Computed values

[PET-MAD-S 1.6+D3(BJ) (machine-learned potential)] indium aluminum phosphide (InAl2P3) in I-4m2, #119: frequency of the lowest Γ-point optical mode (negative values denote imaginary frequencies) = 87.84 cm-1
[PBE] Al5P3As2 in R3m, +1% uniaxial strain along [0001]: frequency of the lowest Γ-point optical mode (negative values denote imaginary frequencies) = 60.64 cm-1